Computed values

the reaction SiH4* + Cl* → SiH3* + HCl* on Mo(110) precovered with 8.9 Cl per nm² (1.12 nm² cell) was studied in r²SCAN+rVV10//rev-vdW-DF2 (remark: the same calculation in rev-vdW-DF2 missed its lab check on clean surfaces' barriers; the layer rearranges into a higher form than its reference, and a lower one may exist; a lower path, on which other bonds change too, may exist; only an estimate, as no saddle converged), where its E$_{a}$,rev (from separately adsorbed products) equals 1.20 eV.